Calculated properties

When an O atom (bonded to 2 Si at 1.63 to 1.64 Å with an angle of 125°; 3.0 Å from the defect's centre; 2.8 Å into the amorphous SiO2 from the interface) at a Si dangling bond (backed by three C) with added F (charge 0; 0.3 Å into the amorphous SiO2 from the interface) in a stack of SiO2 on 4H-SiC(1-100) is calculated with r2SCAN ΔSCF on HSE06 geometries (remark: atoms' shifts narrowly missed their lab check; one small model of the interface), the O 1s binding energy shift relative to the average inside the defect-free amorphous SiO₂ is -0.36 eV.